Calculated properties

HSE06 hybrid DFT gives the point defect V_Pt^0 (site 3 of 4) in Pt9AlSn2 (P4/mmm) (24-atom supercell, elemental reference states) (remark: doubtful: it includes the strain energy of another functional's geometry) an energy of formation of 1.48 eV.

PBEsol+DMFT predicts that Co3Cu2Al2 (R3m) has a maximum dynamically screened moment of a d shell in the paramagnetic state of 1.113 Bohr magnetons, a largest instantaneous d-shell moment m_inst of 1.712 Bohr magnetons and a quasiparticle mass enhancement 1/Z of 2.857.

SOGGA predicts that La3CoGa3Ge2(10-10) (P-62m) (slab thickness = 18.6 Å) has a net magnetization of 0.02 Bohr magnetons per atom.

TASK gives hexagonal YH3O3(10-10) (P6_3/m) (slab thickness = 10.8 Å) an ionisation energy of 5.92 eV.

HSE06 hybrid DFT gives a (100)-oriented slab of SrZnAsF (~8 Å thick) a calculated minimum direct energy gap of 1.755 eV.

HSE06 hybrid DFT predicts that Sc8As3PSb4 (I4/mmm) has a formation energy of -1.30 eV atom⁻¹.

SevenNet-0 (machine-learned potential) predicts that the point defect V_Al^0 in TiCoAl (Cmcm) (36-atom supercell, elemental reference states) has an energy of formation of 2.67 eV.

DSH predicts that 3R-LaCuO2 has a calculated largest eigenvalue gap in the neighborhood of the Fermi level of 4.721 eV and a calculated HOMO-LUMO gap of 4.721 eV.